compound; space group; system; theory; remark; result; experiment
K₂Na₃Br₅; No. 12; -; r²SCAN; -; "mass density 2.962 g/cm^3; mean nearest-neighbour distance 2.962 Å; cell parameter a 15.52 Å; length of lattice vector b 4.353 Å; cell parameter along the c axis 11.14 Å; lattice angle β of the conventional cell 125.4 °"; -
Y₂Nb₂CSi₂; No. 12; -; r²SCAN; -; "mass density 5.439 g/cm^3; mean nearest-neighbour distance 2.343 Å; cell parameter a 11.46 Å; length of lattice vector b 3.892 Å; cell parameter along the c axis 7.222 Å; lattice angle β of the conventional cell 125.1 °"; -
C₁₆H₄Cl₄P₄; No. 2; under an applied pressure of 1.5 GPa; rVV10; -; mass density 2.041 g/cm^3; -
Bi4GeSe3; P2/c; -; r²SCAN; -; "mass density 8.524 g/cm^3; mean nearest-neighbour distance 2.943 Å; cell parameter a 7.446 Å; length of lattice vector b 8.116 Å; cell parameter along the c axis 7.684 Å; lattice angle β of the conventional cell 106.0 °"; -
TaNbMn₂Cr₂; No. 44; -; r²SCAN; doubtful; "mass density 9.838 g/cm^3; mean nearest-neighbour distance 2.551 Å; cell parameter a 4.781 Å; length of lattice vector b 4.991 Å; cell parameter along the c axis 6.901 Å; average Mn-site bond length (6 nearest neighbors) 2.459 Å"; -
RbCrSe₂; No. 15; -; GGA-PBEsol; -; "mass density 4.309 g/cm^3; mean nearest-neighbour distance 2.614 Å; cell parameter a 7.241 Å; length of lattice vector b 12.06 Å; cell parameter along the c axis 5.655 Å; lattice angle β of the conventional cell 112.8 °"; -
Zr₂CoNiSb₂; No. 115; -; r²SCAN; -; "mass density 7.994 g/cm^3; mean nearest-neighbour distance 2.626 Å; cell parameter a 4.307 Å; cell parameter along the c axis 6.088 Å; average Sb-site bond length (4 nearest neighbors) 2.637 Å"; -
Mn₂CP₂O₂; No. 12; -; rev-vdW-DF2; -; "mass density 4.078 g/cm^3; mean nearest-neighbour distance 1.825 Å; cell parameter a 5.619 Å; length of lattice vector b 3.408 Å; cell parameter along the c axis 9.181 Å; lattice angle β of the conventional cell 90.72 °"; -
CoPt3; Pm-3m; -1.5% uniaxial strain along [110]; r²SCAN; -; "mass density 18.53 g/cm^3; mean nearest-neighbour distance 2.697 Å; minimum first-shell coordination distance d_min of Co 2.697 Å; distance from Co to its farthest first-shell neighbor 2.745 Å; mean lateral strain ε_lat 0.705 %"; -
Pt₂Au₃; No. 139; -; GGA-PBEsol; -; "mass density 20.17 g/cm^3; mean nearest-neighbour distance 2.822 Å; cell parameter a 2.822 Å; cell parameter along the c axis 20.28 Å; average Au-site bond length (12 nearest neighbors) 2.844 Å"; -
Si₅Ge₆C; No. 6; -; r²SCAN; -; "mass density 4.144 g/cm^3; mean nearest-neighbour distance 2.242 Å; cell parameter a 6.604 Å; length of lattice vector b 3.822 Å; cell parameter along the c axis 9.338 Å; lattice angle β of the conventional cell 90.15 °"; -
Co₃Ga; No. 221; biaxially strained by +1% in the (001) plane; GGA-PBEsol; -; "mass density 9.250 g/cm^3; mean nearest-neighbour distance 2.490 Å; minimum first-shell coordination distance d_min of Ga 2.490 Å; distance from Ga to its farthest first-shell neighbor 2.524 Å; (001) out-of-plane strain -1.706 %"; -
Fe5Ru4Si3; Imm2; -; r²SCAN; -; "mass density 8.682 g/cm^3; mean nearest-neighbour distance 2.479 Å; cell parameter a 4.105 Å; length of lattice vector b 12.30 Å; cell parameter along the c axis 5.814 Å; average Ru-site bond length (8 nearest neighbors) 2.520 Å"; -
TaMo₂S₃Se₃; No. 8; -; r2SCAN+rVV10; -; "mass density 6.399 g/cm^3; mean nearest-neighbour distance 2.441 Å; cell parameter a 13.73 Å; length of lattice vector b 3.326 Å; cell parameter along the c axis 8.649 Å; lattice angle β of the conventional cell 112.0 °"; -
Hf₃ZrSb₂As₂; No. 187; -; r²SCAN; -; "mass density 9.715 g/cm^3; mean nearest-neighbour distance 2.728 Å; cell parameter a 3.907 Å; cell parameter along the c axis 26.38 Å"; -
Ga3Sc2In2N7; I4/mmm; -; r²SCAN; -; "mass density 6.704 g/cm^3; mean nearest-neighbour distance 2.102 Å; cell parameter a 3.186 Å; cell parameter along the c axis 30.59 Å; average Ga-site bond length (6 nearest neighbors) 2.192 Å"; -
H2FeO2; P-3m1; -; rev-vdW-DF2; -; "mass density 3.720 g/cm^3; mean nearest-neighbour distance 1.209 Å; cell parameter a 3.167 Å; cell parameter along the c axis 4.619 Å; average Fe-site bond length (6 nearest neighbors) 2.130 Å"; density = 3.4 g/cm³ (hexagonal, 298 K), a = 3.24 Å (brucite type)
In₄HgTe₃; No. 65; -; r²SCAN; -; "mass density 7.180 g/cm^3; mean nearest-neighbour distance 3.087 Å"; -
Ni₅GaP; No. 123; -; r²SCAN; -; "mass density 8.310 g/cm^3; mean nearest-neighbour distance 2.301 Å; cell parameter a 3.576 Å; cell parameter along the c axis 6.159 Å; average Ga-site bond length (12 nearest neighbors) 2.522 Å"; -
D022 VPd3; I4/mmm; -; r²SCAN; not the ground state; "mass density 10.59 g/cm^3; mean nearest-neighbour distance 2.728 Å; cell parameter a 3.858 Å; cell parameter along the c axis 7.801 Å; average Pd-site bond length (12 nearest neighbors) 2.738 Å"; a = 3.847, c = 7.753 Å (D022)
Fr₂CuCl₅; No. 123; -; r²SCAN; -; "mass density 4.148 g/cm^3; mean nearest-neighbour distance 2.664 Å; cell parameter a 7.306 Å; cell parameter along the c axis 5.151 Å; mean radius of the first coordination shell around the chlorine site 2.383 Å"; -
Ti2Sn2SSe7; P3m1; -; r2SCAN+D3(BJ); -; "mass density 5.409 g/cm^3; mean nearest-neighbour distance 2.641 Å; cell parameter a 3.607 Å; cell parameter along the c axis 25.01 Å; average Sn-site bond length (6 nearest neighbors) 2.686 Å"; -
YTiZr6Cu4; I4mm; -; r²SCAN; -; "mass density 6.707 g/cm^3; mean nearest-neighbour distance 2.849 Å; cell parameter a 4.536 Å; cell parameter along the c axis 22.59 Å; average Ti-site bond length (13 nearest neighbors) 3.115 Å"; -
Ir₂Pt₅Ge₃Si₅; No. 160; -; GGA-PBEsol; -; "mass density 11.32 g/cm^3; mean nearest-neighbour distance 2.459 Å; cell parameter a 3.644 Å; cell parameter along the c axis 65.74 Å; mean radius of the first coordination shell around the iridium site 2.502 Å"; -